Computed values

At the MACE-MPA-0 (machine-learned potential) level, Mo2CrN3 (R32, No. 155) shows a G_Hill of 163.1 GPa, a polycrystalline Young's modulus (Hill) of 424.2 GPa, an energy difference ΔE with respect to the R-3 ordered configuration of 37.73 meV per atom, a Voigt-Reuss-Hill Poisson ratio ν_VRH of 0.300, a longitudinal wave velocity of the polycrystalline aggregate of 8.248 km s⁻¹ and a v_t (polycrystal) of 4.407 km s⁻¹.

According to DFT (LDA), ordered NiS0.5Te0.5 (R3m, No. 160) has an electronic density of states near the Fermi level (within about 0.2 eV) of 0.577 states/eV per atom and a mean magnitude of the group velocity on the Fermi surface of 5.077 10⁵ m/s.

According to DFT-PBE, Ti2Mo2C3Si (P63/mmc) (-2.4% biaxial strain in the (0001) plane) has an electronic density of states near the Fermi level (within about 0.4 eV) of 0.464 states/eV per atom, an energy difference ΔE with respect to the unstrained lattice of 19.15 meV per atom and a mean biaxial stress (tension positive) of -11.25 GPa.

According to DFT-PBE, MgGe2O5 (Cmcm) has a theoretical direct band gap of 2.369 eV.